Simulation summary

When gaseous NBr2⁺ (singlet, cation of: nitrogen dibromide) is calculated with ωB97X-D3(BJ), the Hirshfeld atomic charge of N is 0.03 e and the Hirshfeld (stockholder) charge of each Br atom is 0.49 e.
When gaseous FNO⁻ (doublet, much stretched, anion of: nitrosyl fluoride) is calculated with ωB97X-D3(BJ), the Hirshfeld atomic charge of N is -0.15 e, the Hirshfeld atomic charge of O is -0.22 e, the Hirshfeld atomic charge of F is -0.63 e, the Hirshfeld atomic spin population of nitrogen is 0.64, the Hirshfeld atomic spin population of oxygen is 0.35 and the Hirshfeld atomic spin population of fluorine is 0.00.
We ran ωB97X-D3(BJ) on gaseous NS⁺ (singlet, cation of: nitrogen monosulfide) and found that its Hirshfeld atomic charge of N is 0.15 e and its Hirshfeld atomic charge of S is 0.85 e.
We ran ωB97X-D3(BJ) on gaseous FNO2 (name: nitryl fluoride) and found that its Hirshfeld atomic charge of N is 0.31 e, its Hirshfeld (stockholder) charge of each O atom is -0.11 e and its Hirshfeld atomic charge of F is -0.09 e.
We ran ωB97X-D3(BJ) on gaseous NHBr (name: bromohydridonitrogen) and found that its Hirshfeld atomic charge of N is -0.18 e, its Hirshfeld atomic charge of H is 0.12 e, its Hirshfeld atomic charge of Br is 0.06 e, its Hirshfeld atomic spin population of nitrogen is 0.77, its Hirshfeld atomic spin population of hydrogen is 0.03 and its Hirshfeld atomic spin population of bromine is 0.20.
We ran ωB97X-D3(BJ) on gaseous NFBr⁻ (triplet, in loosely held pieces, anion of: bromofluoronitrogen) and found that its Hirshfeld atomic charge of N is -0.06 e, its Hirshfeld atomic charge of F is -0.04 e, its Hirshfeld atomic charge of Br is -0.90 e, its Hirshfeld atomic spin population of nitrogen is 1.68, its Hirshfeld atomic spin population of fluorine is 0.26 and its Hirshfeld atomic spin population of bromine is 0.06.
When gaseous dmamp⁺ (singlet, rearranged, cation of: 1-dimethylamino-2-methyl-2-propoxyl radical) is calculated with ωB97X-D3(BJ), the Hirshfeld atomic charge of N is 0.04 e and the Hirshfeld atomic charge of O is -0.22 e.
When gaseous F3NO⁺ (doublet, in loosely held pieces, cation of: trifluoramine oxide) is calculated with ωB97X-D3(BJ), the Hirshfeld atomic charge of N is 0.44 e, the Hirshfeld atomic charge of O is 0.17 e, the least positive fluorine partial atomic charge (Hirshfeld) is 0.04 e, the most positive fluorine Hirshfeld atomic charge is 0.17 e, the Hirshfeld atomic spin population of nitrogen is 0.00 and the Hirshfeld atomic spin population of oxygen is 0.00.
When gaseous CNMe⁻ (doublet, in loosely held pieces, anion of: methyl isocyanide) is calculated with ωB97X-D3(BJ) (remark: the ion is at best metastable), the Hirshfeld atomic charge of N is -0.47 e and the Hirshfeld atomic spin population of nitrogen is 0.00.
We ran ωB97X-D3(BJ) on gaseous NBr⁻ (quartet, in loosely held pieces, anion of: nitrogen monobromide) and found that its Hirshfeld atomic charge of N is -0.15 e, its Hirshfeld atomic charge of Br is -0.85 e, its Hirshfeld atomic spin population of nitrogen is 2.86 and its Hirshfeld atomic spin population of bromine is 0.14.
When gaseous dmae⁺ (singlet, rearranged, cation of: 2-dimethylaminoethoxyl radical) is calculated with ωB97X-D3(BJ), the Hirshfeld atomic charge of N is 0.04 e and the Hirshfeld atomic charge of O is -0.23 e.
We ran ωB97X-D3(BJ) on gaseous NF⁻ (doublet, anion of: nitrogen monofluoride) and found that its Hirshfeld atomic charge of N is -0.70 e, its Hirshfeld atomic charge of F is -0.30 e, its Hirshfeld atomic spin population of nitrogen is 0.92 and its Hirshfeld atomic spin population of fluorine is 0.08.
We ran ωB97X-D3(BJ) on gaseous NH2Br (name: bromoamine) and found that its Hirshfeld atomic charge of N is -0.24 e, its Hirshfeld (stockholder) charge of each H atom is 0.13 e and its Hirshfeld atomic charge of Br is -0.02 e.
We ran ωB97X-D3(BJ) on gaseous N(OH) (name: hydroxonitrogen) and found that its Hirshfeld atomic charge of N is -0.09 e, its Hirshfeld charge on the OH ligand is 0.09 e, its Hirshfeld atomic spin population of nitrogen is 1.63 and its integrated spin density on the OH ligand (Hirshfeld partitioning) is 0.37.